DFT results

1. CdTiN$_2$ (P3m1): r²SCAN volume 12.1 Å³ per atom
2. TaCoSi (F$\bar{4}$3m): WC volume 14.5 Å³ per atom